formula & case & functional & remark & log10 of net reaction events per site per second at 150 °C, disregarding competing reactions & log10 of net reaction events per site per second at 250 °C, disregarding competing reactions & log10 of net reaction events per site per second at 350 °C, disregarding competing reactions \\
\hline
a-Si$_3$N$_4$ with 4.3 NH$_2$/nm² and 4.3 NH/nm² & reaction RuO4 → RuO4* (in which the surface's Si-N bond parts) at a full inhibitor layer of octylphosphonic acid (bound by OctPO3H2 + NH2* → PC8H18O3* + NH3; 4.3 per nm²), less one molecule per cell,, 1.16 nm² supercell, gas pressure 10 Pa & transition-state theory on rev-vdW-DF2//r2SCAN+rVV10 & not checked against measurements; a structure isn't fully relaxed; from a constrained structure, not a true saddle; its edge-sharing tetrahedra may be unusually reactive; its electronic state is in doubt; one patch of a glass that a learned potential made; other bonds change too; the final products' energy is unknown; the reference layer relaxed to a lower form; the slab has a lower form; with estimated vibrations & -64.6 & -52.1 & -43.5 \\